Calculated properties

Calculations on a Pb-on-Ga substitution (site 3 of 7) in As5Ga7PSb [P1] (1 in every 14 substituted) with PET-OMat-S+D3(BJ) (machine-learned potential) yield a substitutional energy of 1.53 eV.
With AM05, we obtain for a Pt-on-Ni substitution in Au2NiSc3 [P4/mmm] (1 in every 4 substituted) (remark: doubtful: it includes the strain energy of another functional's geometry) a substitutional energy of -1.49 eV.
With DFT (PBEsol), we obtain for S substituting for P in rock-salt ScP [Fm-3m] (1 in 27) a substitutional energy of -1.55 eV.
Calculations on a Nb-on-Ti substitution (next to 1 Rh, 1 Ta and 9 Ti) in RhTa2Ti8 [P-1] (1 in every 24 substituted) with r2SCAN meta-GGA yield a substitutional energy of 0.16 eV.
Calculations on a Zn-on-Cu substitution in CuHg2InS4 [Pmn2_1] (1 in every 4 substituted) with PET-OMat-S (machine-learned potential) yield a substitutional energy of -0.70 eV.
With PET-MAD-S 1.6 (machine-learned potential), we obtain for Cu substituting for Mo in MoAl5 [P6322] (1 in 8) a substitutional energy of 2.22 eV.
Calculations on P substituting for S in HfSn3S2Se6 [P2/m] (1 in 4) with rVV10 yield a substitutional energy of 1.87 eV.
With MACE-MPA-0 (machine-learned potential), we obtain for an Au-on-Mg substitution in MgSn2 [P-62m] (1 in every 12 substituted) a substitutional energy of -0.19 eV.
With BEEF-vdW, we obtain for an Al-on-Hg substitution (site 1 of 3) in CdHgTe2 [Pm] (1 in every 6 substituted) a substitutional energy of -0.32 eV.
Calculations on a Sb-on-Co substitution in Co3N [P6_322] (1 in every 18 substituted) with MACE-MPA-0 (machine-learned potential) yield a substitutional energy of 1.56 eV.
Calculations on Pb substituting for In (site 3 of 3) in In3GaSe4 [Cm] (1 in 12) with DFT-LDA (remark: doubtful: it includes the strain energy of another functional's geometry) yield a substitutional energy of 1.19 eV.
With GAM, we obtain for Pb substituting for Sn in Ti5Sn3 [P63/mcm] (1 in 12) (remark: doubtful: it includes the strain energy of another functional's geometry) a substitutional energy of 1.43 eV.
With mBEEF, we obtain for an I-on-Se substitution in Cs4CuKO2Se [P4/mmm] (1 in every 4 substituted) (remark: doubtful: it includes the strain energy of another functional's geometry) a substitutional energy of 0.49 eV.
With HSE06 hybrid DFT, we obtain for a Li-on-Cu substitution (site 2 of 2) in famatinite-type AsCu3Se4 (1 in every 12 substituted) a substitutional energy of -1.46 eV.
Calculations on Hg substituting for Au in Pd3AuBi6Sb2 [R-3] (1 in 4) with AM05 (remark: doubtful: it includes the strain energy of another functional's geometry) yield a substitutional energy of 0.59 eV.
With HSE06 hybrid DFT, we obtain for a Co-on-Ni substitution in cubic NiO3Sr (1 in every 8 substituted) (remark: doubtful) a substitutional energy of -0.91 eV.
With HSE06 hybrid DFT, we obtain for a Pd-on-Al substitution in FeSi-type AlPt (1 in every 16 substituted) a substitutional energy of 2.50 eV.
Calculations on Br substituting for Te in CuCo2Te4 [I41/amd] (1 in 16) with MACE-MPA-0 (machine-learned potential) yield a substitutional energy of 0.09 eV.
With r2SCAN meta-GGA, we obtain for S substituting for Se (site 3 of 4) in Li2ZnGeSe4 [Pc] (1 in 16) a substitutional energy of -0.27 eV.
Calculations on Cl substituting for O in Sr2MgRhO6 [R-3] (1 in 18) with MACE-MPA-0 (machine-learned potential) (remark: not the ground state) yield a substitutional energy of 0.62 eV.
Calculations on a N-on-O substitution (next to 2 Ti) in O9ScSr3Ti2 [P-3m1] (1 in every 18 substituted) with SevenNet-l3i5 (machine-learned potential) yield a substitutional energy of 4.74 eV.
With r²SCAN+rVV10, we obtain for a Co-on-vanadium substitution (site 1 of 3) in O6TiV3 [R3m] (1 in every 9 substituted) (remark: doubtful: it includes the strain energy of another functional's geometry) a substitutional energy of 2.62 eV.
Calculations on Pt substituting for Ag (next to 3 Ga and 6 Sc) in ScAgGa [P31m] (1 in 9) with DFT (PBEsol) yield a substitutional energy of -2.23 eV.
Calculations on a Fe-on-Co substitution (next to 5 Co, 2 Nb and 6 Ti) in Co6NbTi5 [C2/m] (1 in every 12 substituted) with HSE06 hybrid DFT yield a substitutional energy of 0.85 eV.
With DFT (PBEsol), we obtain for a Pb-on-Si substitution in wadsleyite (Mg2O4Si) (1 in every 8 substituted) a substitutional energy of 6.91 eV.
With HSE06 hybrid DFT, we obtain for Zn substituting for N in CuBC4N4 [P-43m] (1 in 16) a substitutional energy of 5.20 eV.
Calculations on a Pb-on-Sn substitution in S2Se2SnW [P-6m2] (1 in every 4 substituted) with DFT-LDA (remark: doubtful: it includes the strain energy of another functional's geometry) yield a substitutional energy of 0.05 eV.
With r2SCAN meta-GGA, we obtain for an Al-on-Sn substitution in AuPd2SbSn [P3m1] (1 in every 6 substituted) a substitutional energy of -0.85 eV.
Calculations on an Y-on-Hf substitution in Hf2Se8TiZr [P2/m] (1 in every 6 substituted) with r²SCAN+D3(BJ) yield a substitutional energy of -0.19 eV.
Calculations on a Bi-on-Te substitution in Be2SeTe [I-42d] (1 in every 16 substituted) with DFT (PBEsol) yield a substitutional energy of 2.63 eV.
With r²SCAN+SOC, we obtain for Mg substituting for In (site 3 of 3) in AgIn5 [P4/mmm] (1 in 20) (remark: doubtful: it includes the strain energy of another functional's geometry) a substitutional energy of -0.42 eV.
Calculations on a Ga-on-Zn substitution (next to 1 Ni and 2 Zn) in La2NiZn3 [Pmm2] (1 in every 12 substituted) with BEEF-vdW yield a substitutional energy of -0.42 eV.